DFT results

With DFT (r2SCAN), we obtain for an O atom (bonded to 2 In, 1 Ga and 1 Zn; 2.90 Å from the defect) at interstitial H (charge +1; as a hydroxyl; nearest metals Zn at 2.3 Å, Zn at 2.3 Å, Zn at 2.6 Å, Zn at 2.6 Å and In at 2.8 Å) in amorphous-phase InGaZnO4 (remark: such values missed their lab check; a learned potential made the glass) a quadrupole coupling C_Q of ¹⁷O of -2.12 MHz and a field-gradient asymmetry η of 0.24.